Calculated properties

HSE06 predicts that the (11-20) surface of Pb2SnSSe2 (P-3m1) (8.5 Å film) has a computed band gap E_g of 1.39 eV.